Simulation summary

hydroxylated monoclinic HfO<sub>2</sub>(-111) with 2.3 terminal and 2.3 bridging OH/nm², reaction O-H* + TiCl4 → O-TiCl3* + HCl (first ligand exchange), periodic surface cell, 1.31 nm² by transition-state theory on RPBE//r²SCAN+rVV10 (remark: r2SCAN+rVV10 missed its lab check on barriers; a lower path may exist) -> log₁₀ of the first-order rate constant for reaction from the adsorbed state, in s⁻¹, at 100 °C 4.8
alpha-quartz SiO<sub>2</sub>, vacancy–C defect pair (V<sub>O</sub>–C<sub>Si</sub>), charge +2, atom: O with 3 Si at 1.77 to 1.81 Å, 1.8 Å from the defect by PBEsol ΔSCF on r²SCAN geometries (remark: such values missed their lab check; an unsure alignment) -> O 1s BE shift vs. pristine crystal 3.41 eV
initially bare Cu(110), after adsorbing 1.4 Br per nm², reaction 1/2 Br2(g) → Br(surface), 0.72 nm² cell by RPBE//r²SCAN+rVV10 (remark: r2SCAN+rVV10 missed its lab check) -> integral reaction energy at this coverage, averaged from zero coverage -1.63 eV
gas-phase reaction GeCl3Br → GeCl3 + Br by PBE0-D3(BJ) -> bond dissociation energy at 298 K (as an enthalpy) 304.3 kJ/mol, entropy change of the reaction at 298 K and 1 bar 140 J/(mol K)
gas-phase reaction SiHMe(OEt)2 → SiHMe(OEt) + OEt by a collision-limit estimate on r²SCAN-D4//PBE0-D3(BJ) (remark: not checked against measurements) -> log₁₀ of the upper-bound high-pressure-limit rate coefficient in s⁻¹ at 200 °C -30.5, log₁₀ of the upper-bound high-pressure-limit rate coefficient in s⁻¹ at 300 °C -21.6, log₁₀ of the upper-bound high-pressure-limit rate coefficient in s⁻¹ at 400 °C -15.3
ZnInGaO4 in R3m, Sc on In's site, with the pure elements as reservoirs by r²SCAN with HSE06 band edges (remark: not checked against measurements) -> formation energy with the Fermi level at midgap -4.68 eV, preferred defect charge q with the electron chemical potential at mid-gap 0.00 e
single gas-phase pair of neutral Te and W atoms, lowest-lying state found, unrestricted orbitals by scalar-relativistic r²SCAN -> ⟨S²⟩(R = 1.5 Å) 2.01, ⟨S²⟩(R = 1.6 Å) 1.01, ⟨S²⟩(R = 1.8 Å) 1.01, ⟨S²⟩(R = 2 Å) 1.01, ⟨S²⟩(R = 2.2 Å) 6.09, ⟨S²⟩(R = 2.4 Å) 6.19
amorphous Si3N4 with 4.3 F and 4.3 NH per nm², etch step (*N)2SiF2 + H2O(g) → (*N)SiF2(OH) + *NH (H2O breaking the Si-N back bond; once the site has reacted with 1 HF), starting geometry around one Si atom: Si-F bonds of 1.58 and 1.58 Å, Si-N bonds of 1.73 and 1.74 Å, in a cell of 1.16 nm² by rev-vdW-DF2//r²SCAN+rVV10 (remark: r2SCAN+rVV10 missed its lab check on barriers; its edge-sharing tetrahedra may be unusually reactive; one patch of a glass that a learned potential made; one site of one small amorphous model; the surface is metastable, as it has a lower form) -> activation barrier relative to the adsorbed state 1.41 eV, energy of the TS referenced to the separated reactants 0.93 eV, energy barrier for the back reaction 1.54 eV
ZrSb in P213, r2SCAN structure by DFT (r2SCAN) -> ballistic conductance per unit area across the (001) plane 0.399 ×10¹⁵ S/m², ballistic conductance per unit area across the (110) plane 0.388 ×10¹⁵ S/m², ballistic conductance per unit area across the (111) plane 0.401 ×10¹⁵ S/m²
polar Pca2₁ HfO<sub>2</sub> containing Ca on 3.12% of cation sites together with compensating O-site vacancies on 1.56% of O sites, (001) film with ε<sub>xx</sub> = ε<sub>yy</sub> = -1% in the film plane, one Hf<sub>31</sub>CaO<sub>63</sub> SQS supercell, homogeneous reversal, former spacer layers carrying the polarization afterwards and former polar layers acting as spacers by HSE06 on r²SCAN+rVV10 geometries (remark: not checked against measurements) -> barrier height for polarization switching 72.8 meV per formula unit
the gas-phase reaction ZnBr2 + H2S → ZnBr(SH) + HBr by transition-state theory on CCSD(T)//PBE0-D3(BJ) (remark: not checked against measurements; the saddle lies below the separated products; the barrier from the reactants' complex may be much higher) -> log10 k<sub>eff</sub> (s⁻¹) per molecule at 100 Pa co-reactant pressure and 200 °C -1.2, log10 k<sub>eff</sub> (s⁻¹) per molecule at 100 Pa co-reactant pressure and 300 °C -0.3, log10 k<sub>eff</sub> (s⁻¹) per molecule at 100 Pa co-reactant pressure and 400 °C 0.4
AlN(10-10) with Al-NH<sub>2</sub> and N-H surface groups, one on each top Al and N atom, reaction N-H* + N-Hf(NH2)3* → (N)2Hf(NH2)2* + NH3 (condensation; following N-H* + HfCl4 → N-HfCl3* + HCl and then N-HfCl3* + NH3 → N-HfCl2(NH2)* + HCl and then N-HfCl2(NH2)* + NH3 → N-HfCl(NH2)2* + HCl and then N-HfCl(NH2)2* + NH3 → N-Hf(NH2)3* + HCl; the grafted Hf is bonded to one NH and one NH2 of the surface), periodic surface cell, 0.93 nm² by r²SCAN+rVV10 -> d(H–N) at the TS (bond formed) 1.36 Å, TS bond length of the N–H bond that is cleaved 1.28 Å, TS bond length of the Hf–N bond that is cleaved 2.18 Å, lower bound on ν‡ (imaginary mode, absolute value) 1030 cm⁻¹
amorphous indium gallium zinc oxide with an atomic ratio of In:Ga:Zn = 1:1:2, O atom (bonded to 1 In, 1 Ga and 1 Zn at 1.81 to 2.10 Å), pristine, quenched model 1 by LAK on r²SCAN geometries (remark: such values missed their lab check; a learned potential made the glass) -> nuclear quadrupole coupling constant C_Q of ¹⁷O 4.95 MHz
wurtzite ZnO, N substitutional on O (N<sub>O</sub>), charge 0, spin 1/2, about Cs symmetry, nucleus: O with 4 Zn at 1.97 to 1.99 Å, 3.21 Å from the atom with the most spin, mean of 4 alike by hybrid DFT (HSE06) (remark: its structure isn't quite that of the measured centre) -> smallest-magnitude principal value of the ¹⁷O hyperfine tensor -0.04 MHz, ¹⁷O A-tensor eigenvalue of intermediate magnitude 0.14 MHz, ¹⁷O HFC principal value A<sub>ii</sub> (greatest in magnitude) -7.68 MHz, core-polarization contribution to the ¹⁷O isotropic hyperfine coupling constant 1.98 MHz
Si_Sc at the Al<sub>3</sub>Sc(111)/α-quartz SiO<sub>2</sub>(0001) coincidence interface with O-terminated SiO<sub>2</sub>, solute at the most compressed of the Sc sites, 0.87 nm² of interface per solute, matching 3:4 surface unit cells, rotated 30°, SiO<sub>2</sub> at 1.7% and 1.7% strain by DFT (r2SCAN) (remark: not checked against measurements; an idealized interface, with no sites tried inside the SiO2; the partner has distorted; a lower structure may exist; the solute relaxes over 1 Å off that site) -> E<sub>seg</sub> relative to a substitutional site in bulk Al<sub>3</sub>Sc (negative if bound) -2.01 eV
alpha-Al2O3 in R-3c, Si on Al's site next to a vacancy of O, in its lowest form at each charge by hybrid DFT (HSE06) (remark: not checked against measurements) -> defect relaxation volume in charge state -1 at E<sub>F</sub> = E<sub>VBM</sub> 7.4 Å³, relaxation volume for q = -1, E<sub>F</sub> at the CBM -0.8 Å³, ∂E^f/∂ε<sub>biax</sub>, (001) plane, tensile ε > 0, q = -1, E<sub>F</sub> = VBM -241 meV/%, strain derivative of the defect formation energy for uniaxial stress along [100] (tensile strain positive), charge state -1, E<sub>F</sub> at the VBM, minimum over defect orientations -215 meV/%, max. dE_f/dε over orientations (uniaxial stress ∥ [100], tensile ε > 0, q = -1, E<sub>F</sub> = E<sub>VBM</sub>) 38 meV/%